Simulation summary

| Formula | Method | Remark | Forward activation barrier from the adsorbed reactant [eV] |
|---|---|---|---|
| reaction cyclo[C(C)CCC(CC)CHCH]* → cyclo[C(C)CCC(C)CHCH]* + C* on Ru(10-15) | r2SCAN+rVV10//rev-vdW-DF2 | the same calculation in rev-vdW-DF2 missed its lab check | 1.73 |
| *MoHCl3 → *MoCl3 + *H over Mo(110) | rev-vdW-DF2 | this method missed its lab check; further bonds break past the saddle | 0.64 |
| ligand-dissociation step Ir(cyclo[CCHCHCHCH])(C2H4)2* ⟶ Ir(C2H4)2* + cyclo[CCHCHCHCH]* at the Ir(111) surface | optB88-vdW//rev-vdW-DF2 | the same calculation in rev-vdW-DF2 missed its lab check; the saddle has no imaginary mode on a rigid slab; the saddle is mainly another motion than the bond's breaking | 0.73 |
| ring opening of adsorbed cyclo[C(CHC)CHCHCHCH] to CHCHCHC(CH)CHC* on Rh(111) | RPBE//rev-vdW-DF2 | - | 1.26 |